## Y₃Zr₃Sb₂As₄ (P1̄)
HSE12 results
electronic density of states near the Fermi level (within about 0.4 eV): 0.347 states/eV per atom
enthalpy of mixing ΔH_mix from the R3̄m end members YZrSb₂ and YZrAs₂: 25.17 meV/atom

## CaHgNi₄ (F4̄3m)
LAK results
spin polarization ratio near the Fermi energy: -75.58 %
maximum local spin moment: 0.502 μB

## Mg₂Zn₃SeTe₄ (R3m)
GGA-PBEsol results
cell volume per atom: 28.6 Å3/atom

## ZrCoNiSi₂ (I4̄m2), +2% uniaxial strain along [001]
HISS results
total magnetic moment per atom: 0.33 μB/atom